Computed values

formula, symmetry, system, method, computed minimum vertical band gap [eV]
GaInBN3, P3m1, -, PBEsol0, 2.678
orthorhombic lanthanum orthotantalate, -, (001)-plane biaxial strain: -1.5%, DFT (PBE), 3.672